DFT results

With r2SCAN+D3(BJ), we obtain for N<sub>4</sub>TaTi<sub>2</sub>Zr (P2/m) a mean density of states in a window of roughly ±0.4 eV centred on E<sub>F</sub> of 0.393 states/eV per atom.
With HSE06, we obtain for theta-CuGa<sub>2</sub> a mean density of states in a window of roughly ±0.4 eV centred on E<sub>F</sub> of 0.211 states/eV per atom.
With HSE06, we obtain for cubic Al<sub>3</sub>Pu (remark: doubtful: the cells may be in different spin or electronic states, so their differences needn't come from the stated change) a mean density of states in a window of roughly ±0.4 eV centred on E<sub>F</sub> of 0.532 states/eV per atom and a highest spin magnetic moment among all atomic sites of 5.059 Bohr magnetons.
With r2SCAN, we obtain for a neutral Ca-on-Y antisite in CaPt<sub>2</sub>Y (P4/mmm) (calculated in a cell of 32 atoms) a mean density of states in a window of roughly ±0.4 eV centred on E<sub>F</sub> of 0.387 states/eV per atom.